Simulation summary

Calculations on the (11-20) face of Ni3Pd2Co3 (space group R3m, rhombohedral) (5.1 Å film) with r2SCAN yield a work function φ of 4.4 eV.
With PBEsol, we obtain for a neutral Na vacancy in CuNa2As (space group Cmcm, orthorhombic) (32-atom cell, from the pure elements) a formation energy of 1.5 eV.